{"compound": "film of HfO₂ (011) [Pbca] on RbHoSe₂ (101̄4)", "method": "r2SCAN+rVV10 with HSE06 band edges", "remark": "4f levels left out", "ΔEv (film relative to the substrate) [eV]": -2.73, "ΔEc (film relative to the substrate) [eV]": 0.717}
{"compound": "I4/mmm Ba2ZrS4(110) on I4/mmm Bi2O2Se(112)", "method": "r2SCAN+rVV10 with HSE06 band edges", "ΔEv (film relative to the substrate) [eV]": -0.0649, "ΔEc (film relative to the substrate) [eV]": 0.349}